First-principles data

Ge2 N4 Si1 (Cc), neutral vacant silicon site, 28-atom simulation cell by RPBE → total spin moment per cell 4.001 Bohr magnetons, largest local magnetic moment (spin contribution) 0.496 Bohr magnetons
4H-SiC, neutral vacant carbon site (site 1 of 2), 72-atom simulation cell by r2SCAN → total spin moment per cell 2 Bohr magnetons, largest local magnetic moment (spin contribution) 0.110 Bohr magnetons
Mg2H2O3 (P-3m1), N substituting for O (6-fold site), 1 in 12 by PBEsol+D3(BJ) → total spin moment per cell 1 Bohr magnetons, largest local magnetic moment (spin contribution) 0.276 Bohr magnetons
Lu1 Nb1 Se4 (P-6m2), titanium incorporated on the niobium sublattice, 1-in-4 doping, with -1% equibiaxial strain parallel to (0001) by PBE (remark: doubtful) → total spin moment per cell 0.002 Bohr magnetons
Cu3 Ir1 Pt2 (P3m1), gallium incorporated on the platinum sublattice (next to 6 Cu and 6 Pt), 12.5% Ga substitution by LDA (remark: doubtful) → total spin moment per cell 0.001 Bohr magnetons
CuAu-ordered Al0.5Ga0.5N, germanium incorporated on the nitrogen sublattice, 1-in-16 replacement by r2SCAN+D3(BJ) → total spin moment per cell 1 Bohr magnetons, largest local magnetic moment (spin contribution) 0.164 Bohr magnetons
defect chalcopyrite CdAl2Te4, zinc incorporated on the aluminum sublattice (site 2 of 2), 1-in-10 replacement by HSE06 (remark: doubtful) → total spin moment per cell 1 Bohr magnetons
Al2 Ga3 In1 P6 (P3m1), neutral vacant phosphorus site (site 4 of 6), 36-atom simulation cell by LAK → total spin moment per cell 1 Bohr magnetons, largest local magnetic moment (spin contribution) 0.145 Bohr magnetons
Na1 S2 (I-42d), neutral vacant sodium site (4-fold site), 24-atom simulation cell by PBEsol+D3(BJ) → total spin moment per cell 0.967 Bohr magnetons, largest local magnetic moment (spin contribution) 0.068 Bohr magnetons
ordered Sn0.25Si0.75O2 (C2/m), indium incorporated on the silicon sublattice (site 1 of 2), 1-in-9 replacement by PBE (remark: doubtful: the moment doesn't fit the electron count, so bands are partly filled on this k-mesh) → total spin moment per cell 0.891 Bohr magnetons, largest local magnetic moment (spin contribution) 0.188 Bohr magnetons
In5P2As2Sb (Cm), neutral In vacancy (site 5 of 5), 30-atom cell by PBE+D3(BJ) (remark: doubtful) → total spin moment per cell 0.492 Bohr magnetons, largest local magnetic moment (spin contribution) 0.062 Bohr magnetons
In1 Sb1 (P3m1), neutral vacant indium site, 36-atom simulation cell by LDA (remark: doubtful) → total spin moment per cell 0.001 Bohr magnetons, largest local magnetic moment (spin contribution) 0.000 Bohr magnetons